Computed values

Formula & Space group & Method & Remark & Surface energy γ [J/m^2] \\
\hline
perovskite BaZrS$_{3}$ (101) surface & #62 & r2SCAN+rVV10 & may be polar & 0.75 \\
chalcopyrite AgGaSe$_{2}$ (110) surface & #122 & r2SCAN & - & 0.34 \\